Computed values

At the r²SCAN+rVV10 level, the reaction N-H* + Ta(NtBu)(NEt2)3 → N-Ta(NHtBu)(NEt2)3* (addition across a double bond) on β-Si$_{3}$N$_{4}$(0001) with respective NH$_{2}$ and NH surface densities of 6.0 and 6.0 nm⁻² (lateral cell size 1.50 nm²) shows a top of the slab's occupied states referenced to vacuum before the step of -4.24 eV, a vacuum-referenced LUMO level of the slab prior to the reaction of -0.54 eV and a Δμ$_{z}$ per cell at the TS relative to the surface before reaction (z along the outward normal) of 0.58 e Å.